{"formula": "FeBi2O6", "sg": "Pnnm, no. 58", "xc": "DFT-PBEsol", "N(E) within ~0.4 eV of E_F [states/eV per atom]": 0.350, "spin polarisation of the electronic states near the Fermi level [%]": -19.80, "maximum local spin moment [Bohr magnetons]": 1.771}
{"formula": "ZrTaNi4Te6", "sg": "Pm, no. 6", "xc": "OFR2", "N(E) within ~0.4 eV of E_F [states/eV per atom]": 0.729}
{"formula": "La12CoAuIn4", "sg": "P-62m, no. 189", "xc": "hybrid DFT (HSE06)", "N(E) within ~0.4 eV of E_F [states/eV per atom]": 0.954}
{"formula": "AgIn5", "sg": "I4/mcm, no. 140", "xc": "MS1", "remark": "doubtful", "N(E) within ~0.4 eV of E_F [states/eV per atom]": 0.361}
{"formula": "LaCrO4", "sg": "I41/a, no. 88", "case": "ferromagnetically ordered", "xc": "DFT (r2SCAN)", "N(E) within ~0.4 eV of E_F [states/eV per atom]": 0.289, "spin polarisation of the electronic states near the Fermi level [%]": 99.98, "maximum local spin moment [Bohr magnetons]": 0.979}
{"formula": "Fe4CoNi15", "sg": "P4/mmm, no. 123", "case": "-3% strain along [110], no Poisson relaxation", "xc": "hybrid DFT (HSE06)", "N(E) within ~0.4 eV of E_F [states/eV per atom]": 0.254, "spin polarisation of the electronic states near the Fermi level [%]": -25.16, "maximum local spin moment [Bohr magnetons]": 3.476}
{"formula": "PuAl3", "sg": "Pm-3m", "xc": "DFT-PBEsol", "N(E) within ~0.4 eV of E_F [states/eV per atom]": 1.075, "maximum local spin moment [Bohr magnetons]": 4.832}
{"formula": "Ti2TaNbCo4Al4", "sg": "Cm, no. 8", "xc": "DFT (r2SCAN)", "N(E) within ~0.4 eV of E_F [states/eV per atom]": 0.617}
{"formula": "Mn2Pd4SiGe", "sg": "Amm2", "case": "spins ferromagnetic", "xc": "MS-B86bl", "N(E) within ~0.4 eV of E_F [states/eV per atom]": 0.340, "spin polarisation of the electronic states near the Fermi level [%]": -10.16, "maximum local spin moment [Bohr magnetons]": 4.033}
{"formula": "Sc2TiN3", "sg": "I4/mmm, no. 139", "xc": "TM", "N(E) within ~0.4 eV of E_F [states/eV per atom]": 0.233}
{"formula": "Sc2MnAgC", "sg": "P4/mmm, no. 123", "case": "[001], [110] shear strain component = +1.5%", "xc": "DFT-PBEsol", "N(E) within ~0.4 eV of E_F [states/eV per atom]": 0.732, "maximum local spin moment [Bohr magnetons]": 2.215, "strain-induced change in total energy [meV atom⁻¹]": 0.653, "tangential stress [GPa]": 0.892}
{"formula": "La2FeSn", "sg": "Pnma, no. 62", "xc": "DFT-PBEsol", "N(E) within ~0.4 eV of E_F [states/eV per atom]": 1.116}
{"formula": "La5Cd2Sn", "sg": "I4/mcm, no. 140", "xc": "HSE12s", "N(E) within ~0.4 eV of E_F [states/eV per atom]": 1.050}
{"formula": "Pt2NiZn", "sg": "I4/mmm, no. 139", "case": "(110)-layered antiferromagnetic order", "xc": "DFT-PBEsol", "N(E) within ~0.4 eV of E_F [states/eV per atom]": 0.952, "maximum local spin moment [Bohr magnetons]": 0.655, "total energy minus that of the run with ferromagnetic starting moments [meV per Ni atom]": 4.94}
{"formula": "Ta8NbV5", "sg": "Pm", "case": "-3% uniaxial strain along [100]", "xc": "SG4", "N(E) within ~0.4 eV of E_F [states/eV per atom]": 1.450}
{"formula": "SnSi7C3Ge5", "sg": "R3m, no. 160", "case": "[1-100], [11-20] shear strain component = +2.25%", "xc": "DFT (r2SCAN)", "N(E) within ~0.4 eV of E_F [states/eV per atom]": 0.088, "strain-induced change in total energy [meV atom⁻¹]": 1.717, "tangential stress [GPa]": 1.319}
{"formula": "Sr2Co2In", "sg": "Immm, no. 71", "case": "(001)-layered antiferromagnetic order", "xc": "DFT-PBEsol", "N(E) within ~0.4 eV of E_F [states/eV per atom]": 1.030, "maximum local spin moment [Bohr magnetons]": 0.958, "E − E(FM start) [meV per Co atom]": -0.89}
{"formula": "LuY5Bi6", "sg": "C2/m, no. 12", "xc": "MGGAC", "N(E) within ~0.4 eV of E_F [states/eV per atom]": 0.109}
{"formula": "RhAuCd2In2", "sg": "P4/mmm, no. 123", "xc": "DFT (LDA)", "N(E) within ~0.4 eV of E_F [states/eV per atom]": 0.469}
{"formula": "InBi", "sg": "P21/m, no. 11", "xc": "MS0", "N(E) within ~0.4 eV of E_F [states/eV per atom]": 0.484}
{"formula": "HfZrSbAs", "sg": "P3m1, no. 156", "xc": "AM05", "N(E) within ~0.4 eV of E_F [states/eV per atom]": 0.294}
{"formula": "ScPd3", "sg": "Pm-3m, no. 221", "case": "in the CmPd3 lattice", "xc": "hybrid DFT (HSE06)", "N(E) within ~0.4 eV of E_F [states/eV per atom]": 0.379}
{"formula": "InAl5As4Bi2", "sg": "P3m1, no. 156", "xc": "DFT-PBEsol", "N(E) within ~0.4 eV of E_F [states/eV per atom]": 0.183, "polycrystalline shear modulus in the Voigt-Reuss-Hill approximation [GPa]": 20.93, "Young's modulus (Voigt–Reuss–Hill average) [GPa]": 55.83, "elastic tensor component C11 [GPa]": 83.94, "elastic tensor component C12 [GPa]": 39.28, "elastic tensor component C13 [GPa]": 39.61}
{"formula": "Ba3HfZr2As6", "sg": "C2/m", "case": "on the lattice of Ba3HfZr2P6", "xc": "r2SCAN+SOC", "N(E) within ~0.4 eV of E_F [states/eV per atom]": 0.165}
{"formula": "FeCo6Ga3", "sg": "P21/m", "case": "+3% uniaxial strain along [100], other dimensions held", "xc": "DFT-PBEsol", "N(E) within ~0.4 eV of E_F [states/eV per atom]": 0.860, "spin polarisation of the electronic states near the Fermi level [%]": -42.34, "maximum local spin moment [Bohr magnetons]": 2.788, "strain-induced change in total energy [meV atom⁻¹]": 9.759, "uniaxial tensile stress (negative in compression) [GPa]": 8.937}
{"formula": "Hf2Mn4Al3", "sg": "P-3m1, no. 164", "case": "spin polarisation off", "xc": "DFT (r2SCAN)", "N(E) within ~0.4 eV of E_F [states/eV per atom]": 1.278, "total energy relative to the ferromagnetically initialized calculation [meV per Mn atom]": 256.5}
{"formula": "TaW3Se8", "sg": "P-6m2, no. 187", "xc": "DFT (LDA)", "N(E) within ~0.4 eV of E_F [states/eV per atom]": 0.202}
{"formula": "Cu3AlGa2Te6", "sg": "P31m, no. 157", "xc": "DFT-PBEsol", "N(E) within ~0.4 eV of E_F [states/eV per atom]": 0.251}
{"formula": "BaRhSi", "sg": "P213, no. 198", "xc": "DFT (r2SCAN)", "N(E) within ~0.4 eV of E_F [states/eV per atom]": 0.660}
{"formula": "Hf3SnC2", "sg": "P63/mmc", "case": "on the lattice of Hf3GaC2", "xc": "DFT-PBEsol", "N(E) within ~0.4 eV of E_F [states/eV per atom]": 0.233}
{"formula": "HfTa2VO8", "sg": "C222, no. 21", "xc": "DFT-PBEsol", "N(E) within ~0.4 eV of E_F [states/eV per atom]": 0.364, "spin polarisation of the electronic states near the Fermi level [%]": 82.85, "maximum local spin moment [Bohr magnetons]": 2.181}
{"formula": "FePd2Zn", "sg": "I4/mmm, no. 139", "case": "parallel magnetic moments", "xc": "hybrid DFT (HSE06)", "N(E) within ~0.4 eV of E_F [states/eV per atom]": 0.177, "spin polarisation of the electronic states near the Fermi level [%]": -18.09, "maximum local spin moment [Bohr magnetons]": 3.452}